Calculated properties

r²SCAN+rVV10 gives a surface Ir atom (bonded to 9 Ir, and to Ga of the adsorbate; level with the adsorbate-free surface's top heavy atom; one of 3 alike) beside reacted GaMe3 (split into CH3Ga (on Ir) and 2 × CH3 (on Ir)) on clean (111) surface of iridium (areal coverage of 0.98 per square nanometer) (remark: other products may be lower) a shortest Ir-Ir bond distance of 2.66 Å, a longest Ir–Ir bond length of 2.78 Å and a distance from surface Ir to the bonded Ga atom of the adsorbate of 2.52 Å.